DFT results

trigonal TlGeSbBr6(11-20) surface [P312], thickness t = 10.7 Å | HSE06 (remark: doubtful: the cells may differ in a second way, such as a distortion that only some of them made, so their differences needn't come from the stated change) | theoretical smallest direct gap 3.076 eV
SrZrSe3 [Pnma], (010) surface, 3.9 Å film | HISS | theoretical smallest direct gap 2.848 eV
trigonal Mg2Al2S2Se3 [P-3m1] | LDA | theoretical smallest direct gap 1.365 eV
trigonal MgPbSnSe3(11-20) surface [P3m1], thickness t = 10.3 Å | HSE06 | theoretical smallest direct gap 1.151 eV
YInGaN3, (100) film, thickness t ≈ 11 Å (ordered-cell indices), P substitution at the outermost N sites | r2SCAN | theoretical smallest direct gap 0.799 eV
rhombohedral Cs2K2HgSb2(11-20) surface [R-3m], thickness t = 9.1 Å | LDA | theoretical smallest direct gap 0.433 eV
NaIrS2 [P-3m1] | HSEsol | theoretical smallest direct gap 2.340 eV | hole mass (harmonic mean over directions) 0.920 m_e
orthorhombic CsAlSe2(110) surface [Ama2], thickness t = 13.8 Å | N12-SX | theoretical smallest direct gap 3.389 eV
monoclinic K2HOBr [P2_1/m] | LDA | theoretical smallest direct gap 3.385 eV
trigonal RbGeSbBr6 [P312] | PBEsol | theoretical smallest direct gap 2.624 eV
Pb3SeTe2 [Immm], (001) surface, 20.1 Å film | HSE06 | theoretical smallest direct gap 0.777 eV
RbLiPbCl6 [P312], (11-20) surface, 6.6 Å film | r2SCAN | theoretical smallest direct gap 2.089 eV
Cd4ZnS4Te [Imm2], (100) surface, 8.3 Å film | r2SCAN+rVV10 | theoretical smallest direct gap 1.309 eV
BaTlSb [P63mc], (10-10) surface, 12.6 Å film | HSE06 | theoretical smallest direct gap 0.798 eV
monoclinic RbKSb2S4(100) surface [C2], thickness t = 11.4 Å | r2SCAN | theoretical smallest direct gap 2.008 eV
tetragonal Cs2NbSeCl5(100) surface [I4mm], thickness t = 10.9 Å | r2SCAN | theoretical smallest direct gap 1.879 eV